First-principles data

monoclinic IGZO (space group P2/m, no. 10), N replacing O (NO), Ga and Zn ordered in rows, charge 0, spin 1/2, on the O site with 2 Ga and 2 Zn at a mean 2.03 Å, about Cs symmetry, nucleus: O with 2 Ga at 1.88 to 2.20 Å and 2 Zn at 1.97 to 1.98 Å, 2.77 Å from the atom with the most spin, mean of 2 alike
functional: r2SCAN on HSE06 geometries
remark: in a test radical the isotropic part was over 25% off the all-electron value
isotropic ¹⁷O hyperfine coupling a: -15.7 MHz
axial ¹⁷O hyperfine coupling b (A∥ = a + 2b): -6.54 MHz

zircon-type hafnium silicate, B replacing Si (BSi), charge +1, spin 1, about C2v symmetry, nucleus: O with 1 B at 1.41 Å and 2 Hf at 2.17 to 2.28 Å, 2.46 Å from the atom with the most spin, mean of 2 alike
functional: DD-PBE0 on HSE06 geometries
remark: a lower, rearranged state exists
isotropic ¹⁷O hyperfine coupling a: -4.80 MHz
axial ¹⁷O hyperfine coupling b (A∥ = a + 2b): 4.25 MHz
quadrupole coupling eQVzz/h of ¹⁷O: -4.25 MHz
net spin on the atom (in its Voronoi cell): 0.094 electrons

low quartz (silica), Se replacing O (SeO), charge -1, spin 1/2, about C1 symmetry, nucleus: O with 2 Si at 1.58 to 1.67 Å, 1.67 Å from the atom with the most spin
functional: r2SCAN on HSE06 geometries
remark: this charge is never the stable one; in a test radical the isotropic part was over 25% off the all-electron value
isotropic ¹⁷O hyperfine coupling a: -24.1 MHz
axial ¹⁷O hyperfine coupling b (A∥ = a + 2b): -1.60 MHz

monoclinic hafnium oxide, Co in an interstitial position (Co$_\text{i}$), charge 0, spin 1/2, about C1 symmetry, nucleus: O with 1 Co at 2.16 Å and 4 Hf at 2.18 to 2.29 Å, 2.16 Å from the atom with the most spin
functional: HSE06
isotropic ¹⁷O hyperfine coupling a: -35.9 MHz
axial ¹⁷O hyperfine coupling b (A∥ = a + 2b): -6.51 MHz
quadrupole coupling eQVzz/h of ¹⁷O: -1.30 MHz
field-gradient asymmetry η: 0.55
net spin on the atom (in its Voronoi cell): 0.027 electrons
net s spin on the atom (in its PAW sphere): 0.004 electrons

C-type yttrium oxide, Y vacancy (VY), charge +2, spin 3/2, on the Y site with 6 O at a mean 2.28 Å, about C2 symmetry, nucleus: O with 3 Y at 2.28 to 2.40 Å, with the most spin, mean of 2 alike
functional: r2SCAN on HSE06 geometries
remark: the state is in doubt; the ground state is unsure; in a test radical the isotropic part was over 25% off the all-electron value
isotropic ¹⁷O hyperfine coupling a: -29.2 MHz
axial ¹⁷O hyperfine coupling b (A∥ = a + 2b): -38.7 MHz

zinc oxide, Ru replacing Zn (RuZn), charge +1, spin 5/2, about C3v symmetry, nucleus: O with 3 Zn at 2.02 Å and 1 Ru at 2.05 Å, 2.05 Å from the atom with the most spin, mean of 4 alike
functional: DD-PBE0 on HSE06 geometries
isotropic ¹⁷O hyperfine coupling a: -16.0 MHz
axial ¹⁷O hyperfine coupling b (A∥ = a + 2b): -2.05 MHz
quadrupole coupling eQVzz/h of ¹⁷O: -0.26 MHz
net spin on the atom (in its Voronoi cell): 0.272 electrons

rutile titanium dioxide (space group P4$_2$/mnm, no. 136), Fe replacing Ti (FeTi), charge 0, spin 2, about D2h symmetry, nucleus: O with 3 Ti at 1.95 to 1.96 Å, 4.54 Å from the atom with the most spin, mean of 2 alike
functional: DD-PBE0 on HSE06 geometries
isotropic ¹⁷O hyperfine coupling a: -0.45 MHz
axial ¹⁷O hyperfine coupling b (A∥ = a + 2b): -0.23 MHz
quadrupole coupling eQVzz/h of ¹⁷O: 1.34 MHz
net spin on the atom (in its Voronoi cell): 0.004 electrons

monoclinic zirconia, As replacing O (AsO), charge +2, spin 1/2, on the O site with 3 Zr at a mean 2.09 Å, about C1 symmetry, nucleus: O with 3 Zr at 2.04 to 2.15 Å, 2.67 Å from the atom with the most spin
functional: DD-PBE0 on HSE06 geometries
remark: this charge is never the stable one
isotropic ¹⁷O hyperfine coupling a: -14.7 MHz
axial ¹⁷O hyperfine coupling b (A∥ = a + 2b): -6.32 MHz
quadrupole coupling eQVzz/h of ¹⁷O: -0.80 MHz
net spin on the atom (in its Voronoi cell): 0.042 electrons

monoclinic gallium oxide, C–C defect pair (CO–CO), charge -1, spin 1/2, on the O site with 3 Ga at a mean 1.87 Å and the O site with 3 Ga at a mean 1.87 Å, about C2h symmetry, nucleus: O with 3 Ga at 1.83 to 1.95 Å, 3.13 Å from the atom with the most spin, mean of 4 alike
functional: PBEsol on HSE06 geometries
isotropic ¹⁷O hyperfine coupling a: -12.3 MHz
axial ¹⁷O hyperfine coupling b (A∥ = a + 2b): -3.41 MHz
quadrupole coupling eQVzz/h of ¹⁷O: 6.62 MHz
net spin on the atom (in its Voronoi cell): 0.022 electrons

alpha-Al2O3 (space group R-3c), Zn on Al's site, charge +1, spin 1, about C3 symmetry, nucleus: O with 4 Al at 1.86 to 1.99 Å, 3.81 Å from the atom with the most spin, mean of 3 alike
functional: r2SCAN on HSE06 geometries
remark: in a test radical the isotropic part was over 25% off the all-electron value
isotropic ¹⁷O hyperfine coupling a: -2.68 MHz
axial ¹⁷O hyperfine coupling b (A∥ = a + 2b): -2.49 MHz

bixbyite indium oxide, N replacing O (NO), charge 0, spin 1/2, about C1 symmetry, nucleus: O with 4 In at 2.11 to 2.27 Å, 2.88 Å from the atom with the most spin
functional: PBEsol on HSE06 geometries
isotropic ¹⁷O hyperfine coupling a: -6.82 MHz
axial ¹⁷O hyperfine coupling b (A∥ = a + 2b): -9.67 MHz
net spin on the atom (in its Voronoi cell): 0.056 electrons

quartz-type germanium dioxide, B replacing Ge (BGe), charge 0, spin 1/2, about C1 symmetry, nucleus: O with 2 Ge at 1.74 to 1.75 Å, 2.89 Å from the atom with the most spin
functional: HSE06
isotropic ¹⁷O hyperfine coupling a: -5.89 MHz
axial ¹⁷O hyperfine coupling b (A∥ = a + 2b): -2.09 MHz
quadrupole coupling eQVzz/h of ¹⁷O: -7.56 MHz
field-gradient asymmetry η: 0.59
net spin on the atom (in its Voronoi cell): 0.010 electrons
net s spin on the atom (in its PAW sphere): 0.001 electrons